Formula & Case & Method & Remark & Result \\
\hline
N dangling bond (backed by two Si) near the interface of Si3N4 on GaN(1-100) & 1.5 Å into the amorphous Si3N4 from interface 1 & HSE06 hybrid DFT & one site in one model; this method missed its lab check & (0/-1) charge transition level above the a-Si3N4 VBM 1.65 eV; (0/-1) charge transition level below the CBM of amorphous Si3N4 2.80 eV \\
O_i near the SiO2/Si3N4 interface & 3.0 Å into the amorphous SiO2 from interface 1, bonded to 2 Si at charge 0, bonded to 2 Si at charge -2 & TASK & one site in one model; a metastable level in HSE06; the defect moves or rebonds away from this site; its depth differs with its charge; the same calculation in HSE06 missed its lab check & (0/-1) charge transition level above the a-Si3N4 VBM 0.98 eV \\
H interstitial near the amorphous Al2O3/amorphous Si3N4 interface & 4.0 Å into the amorphous Si3N4 from interface 2, bonded to 1 N at charge +1, bonded to 1 N at charge -1 & HISS & one site in one model; one charge is only metastable; the H stays a proton, with its electrons on the stack's own atoms; the same calculation in HSE06 missed its lab check & (+1/0) charge transition level above the a-Si3N4 VBM 5.94 eV \\